Task: estimate the PBEsol result for Al₂GaInLa (Cmcm, #63).
Answer: atomic volume 21.8 Å³/atom